compound & symmetry & functional & remark & energy relative to the P3m1 ordering with 7% unlike pairs [meV per atom] \\
\hline
Se1 Te3 W2 & P$\bar{3}$m1, #164 & GGA-PBE & doubtful: it includes the strain energy of another functional's geometry & 1.012 \\